DFT results

crystal; symmetry; functional; result
Ba2YPuO6; C2/m; r2SCAN meta-GGA; "minimum plutonium–oxygen bond distance d_min 2.14 Å; minimum yttrium–oxygen bond distance d_min 2.25 Å; minimum barium–oxygen bond distance d_min 2.70 Å"
CuCrTaS4; Imma; r2SCAN meta-GGA; "minimum copper–sulfur bond distance d_min 2.24 Å; minimum chromium–sulfur bond distance d_min 2.43 Å; minimum tantalum–sulfur bond distance d_min 2.46 Å"
KLiTlCl3; P21/m; r2SCAN+rVV10; "minimum lithium–chlorine bond distance d_min 2.29 Å; minimum thallium–chlorine bond distance d_min 2.91 Å; minimum potassium–chlorine bond distance d_min 3.07 Å"
SrWO2N; P1; r2SCAN meta-GGA; "minimum tungsten–nitrogen bond distance d_min 1.85 Å; minimum tungsten–oxygen bond distance d_min 1.93 Å; minimum strontium–oxygen bond distance d_min 2.70 Å"
HI3O8; P21/c; r2SCAN+rVV10; "minimum hydrogen–oxygen bond distance d_min 1.00 Å; minimum iodine–oxygen bond distance d_min 1.79 Å"
La2Co3RhAs4; P-4m2; r2SCAN meta-GGA; "minimum cobalt–arsenic bond distance d_min 2.36 Å; minimum rhodium–arsenic bond distance d_min 2.50 Å; minimum lanthanum–arsenic bond distance d_min 3.14 Å"
CsCuCdCl6; P312; r2SCAN+rVV10; "minimum copper–chlorine bond distance d_min 2.35 Å; minimum cadmium–chlorine bond distance d_min 2.61 Å; minimum cesium–chlorine bond distance d_min 3.41 Å"
BaRuSbO6; P312; r2SCAN meta-GGA; "minimum ruthenium–oxygen bond distance d_min 1.96 Å; minimum antimony–oxygen bond distance d_min 2.00 Å; minimum barium–oxygen bond distance d_min 2.70 Å"
SrAgSi; I-4m2; r2SCAN meta-GGA; "shortest Si–Si bond length 2.33 Å; minimum silver–silicon bond distance d_min 2.55 Å; minimum strontium–silver bond distance d_min 3.28 Å"
La2Rh7P4; Pmn21; r2SCAN meta-GGA; "minimum rhodium–phosphorus bond distance d_min 2.24 Å; minimum lanthanum–phosphorus bond distance d_min 3.02 Å"
MnIn3O6; R-3; r2SCAN+U; "minimum manganese–oxygen bond distance d_min 1.93 Å; minimum indium–oxygen bond distance d_min 2.09 Å"
BaPd3Si; Imma; r2SCAN meta-GGA; "minimum palladium–silicon bond distance d_min 2.43 Å; minimum barium–palladium bond distance d_min 3.15 Å"
Ca4PAt5; C2/m; r2SCAN+rVV10; "minimum calcium–phosphorus bond distance d_min 2.85 Å; minimum calcium–astatine bond distance d_min 3.18 Å"
LaCo2Ru; R-3m; r2SCAN meta-GGA; "minimum cobalt–ruthenium bond distance d_min 2.43 Å; minimum lanthanum–cobalt bond distance d_min 2.82 Å"
Ni2Pt; C2/m; r2SCAN meta-GGA; "shortest Ni–Ni bond length 2.43 Å; minimum nickel–platinum bond distance d_min 2.55 Å"
NdMo6S8; R-3; r2SCAN meta-GGA; "minimum molybdenum–sulfur bond distance d_min 2.40 Å; minimum neodymium–sulfur bond distance d_min 2.79 Å"